{"compound": "SbCl4F", "space_group": "I-4", "method": "HSE06 with spin-orbit coupling where it matters, over all directions", "electron effective mass m* [m_0]": 0.67}